{"formula": "orthorhombic Ti2RuAl", "sg": "Pmma, orthorhombic", "case": "(100) face", "xc": "PBEsol", "surface energy σ [J/m2]": 2.00}
{"formula": "monoclinic Cu2BeSiTe4", "sg": "Pc, monoclinic", "case": "H interstitial (H_{i})", "xc": "r2SCAN, against HSE06's band edges", "donor ionization energy [eV]": 0.96, "depth of the defect's deepest level from the nearer band edge [eV]": 0.35, "acceptor level position above E_v [eV]": 0.35, "formation energy of H_i⁺ at the VBM [eV]": 1.46}
{"formula": "monoclinic Ac2MgSiN4", "sg": "P2_1/m, monoclinic", "case": "(001) face", "xc": "HSE06, as a correction to r2SCAN+rVV10", "remark": "from the mean of two faces 0.8 eV apart", "HSE06 E_vac − E_VBM at the most stable surface [eV]": 3.16, "electron affinity (EA) from the HSE06 hybrid functional [eV]": 1.37}
{"formula": "orthorhombic RbCa23Zr3TaO32", "sg": "Amm2, orthorhombic", "xc": "r2SCAN0", "volume per atom [Å³/atom]": 14.6}
{"formula": "triclinic Cs2(S7O22)(SO3)", "sg": "P1, triclinic", "xc": "HSE06", "calculated VBM–CBM gap [eV]": 6.32}
{"formula": "tetragonal CaPbMg14Te16", "sg": "P-4m2, tetragonal", "case": "H interstitial (H_{i})", "xc": "r2SCAN, against HSE06's band edges", "donor ionization energy [eV]": 1.62, "depth of the defect's deepest level from the nearer band edge [eV]": 0.36, "acceptor level position above E_v [eV]": 0.36, "formation energy of H_i⁺ at the VBM [eV]": 1.42}
{"formula": "orthorhombic OsGaAl", "sg": "Fdd2, orthorhombic", "case": "(110) face", "xc": "r²SCAN", "surface energy σ [J/m2]": 2.13}
{"formula": "TiFe14Co26Ni4Cu2Ga16Ge", "sg": "Pm", "case": "(001) surface", "xc": "r²SCAN", "remark": "on the TiNi2Cu2Ga2Ge side of (001), N next to Ti, H to Ni and Ti", "r2SCAN activation energy for dissociation of adsorbed NH3 [eV]": 0.96, "r2SCAN TS energy for NH3 dissociation relative to the gas-phase molecule and clean surface [eV]": -0.23}